DFT results

Calculations on one H2 molecule in a-HfO2 (lowest-energy interstitial site of one cell, centre 2.41 Å from the nearest pristine host atom, shortest contact with the host H···O 2.20 Å, static configuration) with r2SCAN+rVV10 (remark: a learned potential made the glass; for the intact gas, which may also react with the glass) yield an atoms-in-molecules (AIM) net molecular charge of -0.01 e, an intramolecular bond distance of 0.758 Å, a maximum displacement d_max of any glass atom of 0.12 Å and a strain energy E_strain of the host glass of 0.05 eV.
Calculations on a substitutional lithium atom (Li_Ge) in diamond-cubic Ge (space group Fd-3m) (net charge: -1, unpaired electrons: 2, free-carrier scattering omitted) with r2SCAN + T-matrix and Boltzmann transport (remark: this method missed its lab check on dopants that give free carriers; leaves out scattering by the defect's spin or reorientation; rough, as its electronic state depends on the k-points; rough, as an atom is too loosely held to be harmonic) yield a lattice thermal conductivity κ_L (300 K, 1e17 defects/cm³) of 60.1 W/(m K), a lattice thermal conductivity at room temperature for a defect concentration of 1 × 10¹⁸ cm⁻³ of 58.1 W/(m K), a κ_lat(300 K) at a defect concentration of 1×10¹⁹ cm⁻³ of 47.0 W/(m K) and a k_ph (300 K, defect conc. 1e20 cm⁻³) of 23.9 W/(m K).
With transition-state theory on r2SCAN+rVV10 (no better than guessing on published processes), we obtain for the initial uptake of trimethylgallium after the inhibitor aniline (100 Pa; a full layer wherever it stays) on clean Mo(110) surface versus an a-SiO2 surface with 4.1 OH groups per nm² (precursor partial pressure 10 Pa) (remark: this method missed its lab check on sticking probabilities; first steps on ideal surfaces, not a film's selectivity; one patch of a glass that a learned potential made; the slab has a lower form; this approach missed its lab check on selectivity) a log10 of the Mo(110)/SiO2 uptake rate ratio at 150 °C of -14.2, a log10 of the Mo(110)/SiO2 uptake rate ratio at 250 °C of -11.7 and a log10 of the Mo(110)/SiO2 uptake rate ratio at 350 °C of -9.8.
With HSE06 on r2SCAN+rVV10 geometries, we obtain for lanthanum-doped ZrO2 in the polar Pca2_1 phase, La on 6.25% of cation sites with compensating V_O on 1.56% of O sites (fully relaxed, one Zr30La2O63 SQS, uniform shift-across (SA) switching path through Pbcm, O passing through the cation planes) a calculated band gap E_g (at the transition state) of 4.84 eV.
With PBEsol on HSE06 geometries, we obtain for the zinc-oxygen pair (Zn_Si–O_i) in diamond cubic Si (space group Fd-3m) (charge -1, spin 1/2, about Cs symmetry, nucleus: Si with 1 O at 1.63 Å, 2 Si at 2.32 Å and 1 Zn at 2.48 Å, with the most spin) (remark: the isotropic part lacks core polarization) an isotropic HFCC of ²⁹Si of -174 MHz and a ²⁹Si anisotropic HFCC A_aniso (A∥ = A_iso + 2A_aniso) of -25.3 MHz.
With scalar-relativistic Hartree-Fock, we obtain for an isolated neutral Ca–Ni atom pair (lowest-energy state found, with respect to the isolated atoms) (remark: not checked against measurements) a pair interaction energy at an interatomic distance of 0.5 Å of 1053.2 eV, a pair interaction energy at an interatomic distance of 0.6 Å of 550.0 eV, a pair interaction energy at an interatomic distance of 0.7 Å of 299.2 eV, a pair interaction energy at an interatomic distance of 0.8 Å of 173.8 eV, a pair interaction energy at an interatomic distance of 0.9 Å of 107.1 eV and a pair interaction energy at an interatomic distance of 1 Å of 68.50 eV.
Calculations on an O atom (bonded to 2 In and 1 Zn at 1.87 to 2.10 Å) in low-density amorphous InGaZnO4 (4.75 g/cm³) (quenched, defect-free, sample ID 7) with r2SCAN with semicore states (remark: such values missed their lab check; a learned potential made the glass) yield a ¹⁷O C_Q of 4.70 MHz.
With r2SCAN+rVV10, we obtain for the reaction O-[C4H12NSi]* + Ta(NMe2)5 → O-Ta(NMe2)4* + [C4H12NSi]NMe2 (Ta(NMe2)5 = pentakis(dimethylamido)tantalum) at a full inhibitor layer of bis(dimethylamino)dimethylsilane (bound by SiMe2(NMe2)2 + H* → SiC4H12N* + C2H7N; 2.1 per nm²) on amorphous SiO2 surface with an OH density of 4.1 nm⁻² (surface cell area 1.45 nm²) (remark: an unconfirmed saddle; one patch of a glass that a learned potential made; the slab has a lower form) a Bader charge on the reacting O atom in the transition state of -1.66 e, a Bader charge on the reacting Si atom in the transition state of 2.94 e, a Bader charge on the reacting Ta atom in the transition state of 2.64 e and a Bader charge on the reacting N atom in the transition state of -1.20 e.
Calculations on a nickel interstitial defect (Ni_i) in zinc-blende Si0.5Ge0.5 (space group F-43m) (ordered alloy, lowest-energy configuration for each charge state) with HSE06 hybrid DFT (remark: not checked against measurements) yield a lowest principal value of the force dipole tensor at defect charge q = 0 (positive when it dilates the crystal) of 2.2 eV, an intermediate principal elastic dipole component, charge 0 (sign convention: positive = expansive) of 2.2 eV and a largest principal value of the elastic dipole tensor in charge state 0 (positive for lattice expansion) of 4.3 eV.
With HSE06 on r2SCAN geometries, we obtain for an O atom (bonded to 3 In and 1 Zn; to 2 In and 1 Zn without the defect; 3.13 Å from the defect) at an O vacancy holding one H (charge -1; as H on metal; the missing O was bonded to 3 In and 1 Zn; nearest metals Zn at 1.7 Å, In at 2.1 Å, In at 2.4 Å, In at 2.5 Å and In at 3.5 Å) in a-In–Ga–Zn–O with cation ratio In:Ga:Zn = 3:1:2 (remark: such values missed their lab check; a learned potential made the glass; it may ionize in a larger cell; metals trap two of the electrons, and in HSE06 such forms are almost never as stable as charge +1) a ¹⁷O C_Q of 2.64 MHz.
With optB88-vdW//rev-vdW-DF2, we obtain for the reaction HMe-amd* → Me-amd* + H* on Si-terminated IrSi(011) (axes b < a < c) (HMe-amd: N,N'-dimethylacetamidine, Me-amd: N,N'-dimethylacetamidinate) (remark: not checked against measurements) a surface reaction energy ΔE, each adsorbate in its own cell of -0.22 eV.
Calculations on the reaction Mo(CO)6 → Mo(CO)5* + CO at a full inhibitor layer of butanoic acid (bound by nPrCOOH + NH2* → C4H7O2* + NH3; 4.3 per nm²) on a-Si3N4 surface bearing 4.3 NH2 groups and 4.3 NH groups per nm² (surface cell area 1.16 nm²) with rev-vdW-DF2//r2SCAN+rVV10 (remark: not checked against measurements; its edge-sharing tetrahedra may be unusually reactive; one patch of a glass that a learned potential made; the slab has a lower form) yield a transition-state energy relative to the separated reactants of 2.22 eV, an activation barrier from the adsorbed state of 2.61 eV, a change in transition-state energy due to the inhibitor (inhibited − uninhibited, most favorable site on each) of 1.55 eV, a reaction energy with the products still adsorbed, referenced to the separated reactants of 2.19 eV and a reaction energy between isolated reactants and isolated products of 1.85 eV.